Computed values

When the etch step (*Si)2(*SiH)SiH + F2(g) → (*Si)2SiHF + *SiHF (F2 breaking the Si-Si dimer bond; doped with As; As in place of a subsurface Si, two bonds from the site) on Si(100)(2×1) with two H atoms per dimer (one on each Si) (in-plane cell area of 1.18 nm²) is calculated with HSE06-D3(BJ)//r2SCAN+rVV10 (remark: not checked against measurements; a state is metallic, and so sensitive to the k-mesh; for very heavy doping, and the dopant's effect is uncertain by about 0.1 eV; its electronic state is in doubt), the product energy relative to the separated reactants is -7.58 eV.
When a nearest-neighbor C_N–Vac_N pair in beta-Si3N4 (space group P63/m, no. 176) (first N site 3-coordinate by Si, mean 1.73 Å, second N site 3-coordinate by Si, mean 1.74 Å, spin-only moments 1 μB (charge -1) and 0 μB (charge -2), charge -2 in a higher-lying local minimum) is calculated with DFT-HSE06 (remark: the pair isn't bound at some charges; such values missed their lab check), the energy released on relaxing charge state -1 from the equilibrium geometry of charge state -2 to its own is 1.08 eV, the Huang–Rhys factor in charge state -1, starting from the geometry of charge state -2 is 26, the ħω_eff, charge state q = -1, along the -1/-2 configuration coordinate is 36 meV, the energy released on relaxing charge state -2 from the equilibrium geometry of charge state -1 to its own is 1.07 eV, the Huang–Rhys factor in charge state -2, starting from the geometry of charge state -1 is 23 and the ħω_eff, charge state q = -2, along the -1/-2 configuration coordinate is 41 meV.
When RuF5 + SiH3N(CH3)2 → Ru(N(CH3)2)F4 + SiH3F (ligand exchange, gas phase) is calculated with ωB97M-V//ωB97X-D3(BJ) (remark: not checked against measurements), the enthalpy change of the reaction at 298 K is -231.8 kJ/mol, the Gibbs free energy of reaction at 100 °C and 1 bar is -223.1 kJ/mol, the Gibbs free energy of reaction at 200 °C and 1 bar is -220.1 kJ/mol, the Gibbs free energy of reaction at 300 °C and 1 bar is -217.0 kJ/mol and the Gibbs free energy of reaction at 400 °C and 1 bar is -213.8 kJ/mol.
When a nearest-neighbor Sn_Ge–Li_i pair in diamond-cubic Ge (at the measured lattice, charge +1, C2v symmetry, local vibrational mode: the 2nd highest of 3) is calculated with RPBE, the vibrational wavenumber in the harmonic approximation using a cell with 64 sites and a single k point is 365 cm⁻¹.
We ran DFT-HSE06 on V_O near the a-Al2O3/bixbyite-In2O3(001) interface (2.5 Å from interface 2 on the bixbyite In2O3 side, site coordinated by 4 In) (remark: one site in one model) and found that its net magnetic moment (spin only) in charge state 0 is 0.00 Bohr magnetons and its smallest In-In interatomic distance across the vacant site (charge state 0) is 3.25 Å.
When a surface Mo atom (bonded to 10 Mo, and to C and Co of the adsorbate; level with the adsorbate-free surface's top heavy atom) beside the adsorbed product of the step CCTBA → CO* + C11H10Co2O5* (CCTBA dissociates at its Co-C bond) on bare Mo(110) (coverage 0.89 per nm²) is calculated with RPBE ΔSCF on r2SCAN+rVV10 geometries (remark: its lab check passed, but had no case like this; the product may have lower forms), the Mo 3d5/2 binding energy (referenced to the Fermi level, calibrated to one measured line) is 227.77 eV and the ΔEB(Mo 3d5/2) relative to the substrate line is -0.12 eV.
When the second activated complex formed as HF acts with H3O⁺ to break the Al–N bond of Al(OH)F(H2O)-NHAl(OH)2(H2O) (a cluster mimicking AlN) in aqueous solution (3 further explicit waters, etchant at 1 mol/L, its parts already together, a path on which the metal first binds the new group; at this point: Al-N breaks) is calculated with B3LYP-D4/C-PCM, the aluminum–nitrogen separation along the bond to the leaving group is 2.802 Å and the imaginary frequency (absolute value) is 231 cm⁻¹.
We ran RPBE//r2SCAN+rVV10 on the reaction O-H* + SiH3(NsBu2) → O-SiH2(NsBu2)* + H2 (first ligand exchange; NsBu2 = di-sec-butylamido) on α-cristobalite SiO2(101) slab with 4.9 single Si–OH groups per square nanometer of surface (simulation cell of area 1.63 nm²) (remark: not checked against measurements) and found that its adsorption energy E_ads of the reactant (negative = exothermic) is 0.26 eV, its E_rxn (non-interacting reactants to non-interacting products) is -0.43 eV, its ΔE_rxn (separated reactants → separated products, best site found) is -0.72 eV, its energy change on going from infinitely separated reactants to surface-bound products, before any desorb is -0.41 eV and its ΔE_des (gaseous product) is -0.02 eV.
We ran PBEsol ΔSCF on HSE06 geometries on a Zn atom (bonded to 3 O at 1.90 to 1.92 Å; 2.7 Å from the defect's centre; 1.7 Å into the amorphous InGaZnO4 from the interface) at an O vacancy with added S (charge +6; 2.3 Å into the amorphous InGaZnO4 from the interface) in a stack of non-crystalline Al2O3 layer over a non-crystalline InGaZnO4 underlayer (remark: atoms' shifts narrowly missed their lab check; one small model of the interface; includes a wider rearrangement of the stack; an unsure alignment; atoms move off their sites; the passivant doesn't stay bonded at the defect) and found that its Zn 2p chemical shift from the average binding energy in the bulk-like region of the amorphous InGaZnO4 in the absence of the defect is 1.48 eV, its zinc 2p chemical shift excluding final-state screening, referred to the average photoemission line inside the amorphous InGaZnO4 film without the defect is 1.48 eV and its final-state contribution to the Zn 2p core-level shift relative to the mean line inside defect-free amorphous InGaZnO4 is 0.00 eV.
We ran LAK on r2SCAN geometries on an O atom (bonded to 2 Ga and 2 Zn; 2.84 Å from the defect) at an O vacancy (charge 0; the missing O was bonded to 3 Ga; nearest metals Ga at 1.5 Å, Ga at 1.9 Å, Ga at 2.2 Å, Ga at 3.1 Å and Zn at 3.4 Å) in amorphous Ga-Zn oxide (Ga:Zn = 2:1) (remark: such values missed their lab check; a learned potential made the glass; includes a lasting rearrangement of the glass) and found that its nuclear quadrupole coupling constant C_Q of ¹⁷O is 2.82 MHz.
We ran HSE06 on r2SCAN geometries on an extra Sn atom in amorphous LaAlO3 (mean over cells' lowest sites) (remark: not checked against measurements; a learned potential made the glass) and found that its transition level ε(+2/+4) measured from the VBM is 2.32 eV, its transition level ε(+1/+2) measured from the VBM is 3.54 eV and its transition level ε(0/+1) measured from the VBM is 3.63 eV.
We ran RPBE at r2SCAN's lattice on a nearest-neighbor Mg_B–H_i pair in cubic BN (space group F-43m, no. 216) (Cs-symmetric defect, net charge -2) and found that its hydrogen–boron bond distance in the defect center is 1.185 Å.
We ran DFT-r2SCAN on a Ga atom (bonded to 4 O; 2.58 Å from the defect) at interstitial H (charge +1; as a hydroxyl; nearest metals Zn at 2.4 Å, Ga at 2.6 Å, Zn at 2.6 Å, Zn at 2.7 Å and In at 2.8 Å) in In-Ga-Zn oxide (amorphous, 5:1:6 metal atomic ratio) (remark: such values missed their lab check; a learned potential made the glass; the sign means little, as η is near 1) and found that its ⁷¹Ga quadrupolar coupling constant C_Q is -9.8 MHz and its quadrupolar asymmetry parameter ηQ is 0.96.
When a nearest-neighbor Mg_Zr–Ta_Zr pair in monoclinic ZrO2 (space group P21/c, no. 14) (charge -2, spin 1/2, about C1 symmetry, nucleus: Zr with 7 O at 1.98 to 2.37 Å, 3.87 Å from the atom with the most spin) is calculated with r2SCAN on HSE06 geometries, the integrated spin magnetization in the atom's Voronoi volume is 0.042 electrons.
We ran ωB97M-V/SMD//B3LYP-D4 on the aqueous cleavage of the Zn-O bond of Zn(OH)(H2O)2-OZn(OH)(H2O)2 (a cluster model of an oxide of In, Ga, Zn or Sn, such as IGZO or ITO) by H2O2 (keeping its O-O bond) (microsolvated by 3 extra waters, 1 mol/L etchant, metal binds the entering ligand first) (remark: this method missed its lab check; includes the metal's uptake of water; the metal may hold too few waters; forms with a further bridge, which can be much lower, were left out) and found that its ΔG of the intermediate vs. separated reactants (bond intact, new ligand other than H2O on the metal, 25 °C) is -9.2 kJ/mol and its Gibbs free energy of the product complex relative to the separated reactants at 25 °C is 6.0 kJ/mol.
When a C atom (in C2H5; bonded to 3 H and C; one of 2 alike) of reacted GaEt3 (split into C2H5Ga (on Pd) and 2 × C2H5 (on Pd)) on adsorbate-free Pd(111) (surface coverage 0.95 nm⁻²) is calculated with RPBE ΔSCF on r2SCAN+rVV10 geometries (remark: not checked against measurements; other products may be lower), the ΔBE (C 1s, adsorbate-free surface WF added) vs. C bonded to 3 H and C in TEGa gas is -1.20 eV.
We ran RPBE//r2SCAN+rVV10 on the reaction SnI2* + 2 F* → Sn vacancy + SnF2I2(g) at a top Sn atom (originally bonded to 6 F) on (001) facet of SnF4 (cell area 1.65 nm²) (remark: not checked against measurements; a state may be metastable) and found that its desorption energy of the etching product is 0.01 eV.
We ran ωB97M-V//ωB97X-D3(BJ) on the protolytic elimination of HCl from SiCl2(NH2)2 + NH3 to form SiCl(NH2)3 in the gas phase and found that its transmission coefficient κ (Eckart tunneling, highest TS, 100 °C) is 1, its transmission coefficient κ (Eckart tunneling, highest TS, 200 °C) is 1, its transmission coefficient κ (Eckart tunneling, highest TS, 300 °C) is 1 and its transmission coefficient κ (Eckart tunneling, highest TS, 400 °C) is 1.
When a C atom (in C5H7O2; bonded to O and 2 C; one of 2 alike) of reacted acetylacetone (enol) (split into C5H7O2 (on Al) and H (on O)) on clean α-Al2O3(0001) (surface coverage 0.73 nm⁻²) is calculated with PBEsol ΔSCF on r2SCAN+rVV10 geometries (remark: not checked against measurements; other products may be lower; less sure, as electrons probably drifted into a level that the hole pulls down), the ΔBE of C 1s with respect to C bonded to O and 2 C in isolated acetylacetone (C-O 1.25 Å, C-C 1.43 to 1.50 Å) is -0.43 eV.
When the reaction Ni(NMe3)2* + 2 Cl* → NiCl2(NMe3)2(g) at the added Ni atom (originally bonded to 4 Cl) on NiCl2(10-14) with a single NiCl2 unit added (cell area 1.44 nm²) is calculated with ωB97M-V//r2SCAN+rVV10 (remark: not checked against measurements), the desorption energy of the etching product is 1.71 eV.
We ran DFT-r2SCAN on Si-doped InSb (F-43m, 9.0×10²⁰ cm⁻³, 6.25% of Sb sites substituted) (periodic impurity array (q = 0), undoped r2SCAN+rVV10 latt. params., w/o SOC) (remark: the same calculation in HSE06 missed its lab check) and found that its calculated Δ(EC − EV) on doping for the host-like band edges is 0.003 eV.
When CH3CH(CH3)NCHCH3* → CH3CH(CH3)NCCH3* + H* on θ-CuAl2(101) (Al/Cu-terminated) is calculated with harmonic transition-state theory on optB88-vdW//rev-vdW-DF2 (remark: the same calculation in rev-vdW-DF2 missed its lab check on barriers), the log10 of the forward rate constant in s⁻¹ at 200 °C is 5.3, the log10 of the forward rate constant in s⁻¹ at 300 °C is 6.7, the log10 of the forward rate constant in s⁻¹ at 400 °C is 7.7, the log10 of the reverse rate coefficient in s⁻¹ per surface site at 300 °C, for unit coverages of the reacting species is 6.1 and the log10 of the reactive sticking coefficient at 300 °C is -0.3.
We ran RPBE on rescaled rev-vdW-DF2 geometries on subsurface interstitial H under the Ru(10-10) surface (1.4 H atoms/nm², most stable site 2.15 to 4.3 Å deep) and found that its reaction energy ΔE for 1/2 H2(g) → absorbed H (ΔE < 0 exothermic) is 0.47 eV.
When the entrance-channel complex of the gas-phase MoF5 + HCOOH → Mo(HCOO)F4 + HF protolysis (doublet state) is calculated with ωB97M-V//ωB97X-D3(BJ) (remark: not checked against measurements), the enthalpy at 298 K with respect to the infinitely separated reactants is -114.3 kJ/mol.